DFT results

[r2SCAN+rVV10] glassy GeS2, one Ne atom, most favorable site in one cell, center to nearest glass atom 3.36 Å before insertion, shortest contact after insertion 3.40 Å for Ne–Ge, no thermal motion (remark: a learned potential made the glass): highest harmonic vibrational wavenumber of the guest in the rigid glass = 70 1/cm, 2nd highest harmonic eigenfrequency of the guest with the glass immobilised = 60 1/cm, harmonic vibrational frequency of the guest's 3rd highest mode with the glass atoms frozen = 40 1/cm
[r2SCAN+rVV10] glassy As2Se3, one CO2 molecule, at one cell's bottleneck, in a ring of 9 As and 8 Se atoms, centred 2.72 Å from the nearest atom of the undisturbed glass, closest contact O to As 2.80 Å, at the transition state (remark: a learned potential made the glass; a lower path may be missing): guest harm. vib. freq. (7th highest, glass fixed) = 160 1/cm, guest harm. vib. freq. (8th highest, glass fixed) = 130 1/cm